DFT results

DFT (PBEsol) run on InLuGe2O7 (C2/m) finished: mean distance from the Lu site to its 6 nearest neighbours = 2.225 Å
hybrid DFT (HSE06) run on As2 Ca3 Lu3 P1 S3 (Cm) finished: mean distance from the Lu site to its 6 nearest neighbours = 2.796 Å